| Compound | Functional | Electrically active surface concentration [10¹⁹ cm⁻³] |
|---|---|---|
| 60 nm of Ge with 1×10²⁰ cm⁻³ As on 1×10¹⁶ cm⁻³ Ga, after 0.03 s at 800 °C | VASP (LDA) | 5.68 |
| junction formed by annealing 20 nm of Si containing 4×10²⁰ cm⁻³ P over a background doping of 1×10¹⁸ cm⁻³ B for 0.0015 s at 1155 °C | r2SCAN solubility by mass action in a pair-diffusion simulation | 24.7 |
| 35 nm of silicon doped to 5×10²⁰ cm⁻³ with arsenic over a background indium concentration of 1×10¹⁷ cm⁻³ following a 0.0085 s anneal at 1235 °C | r2SCAN solubility by mass action in a pair-diffusion simulation | 18.4 |
| junction formed by annealing 35 nm of Si containing 3×10²⁰ cm⁻³ As over a background doping of 1×10¹⁸ cm⁻³ B for 0.05 s at 1200 °C | r2SCAN solubility by mass action in a pair-diffusion simulation | 16.2 |
| 30 nm of germanium doped to 4×10²⁰ cm⁻³ with gallium over a background phosphorus concentration of 1×10¹⁷ cm⁻³ following a 600 s anneal at 550 °C | VASP (r2SCAN) with the Fermi model | 37.9 |
| 20 nm of Si with 4×10²⁰ cm⁻³ As on 1×10¹⁸ cm⁻³ Ga, after 0.02 s at 1200 °C | r2SCAN solubility by mass action in a pair-diffusion simulation | 16.5 |
| 15 nm of Ge with 3×10²⁰ cm⁻³ Ga on 1×10¹⁷ cm⁻³ Sb, after 200 s at 700 °C | VASP (LDA) | 16.1 |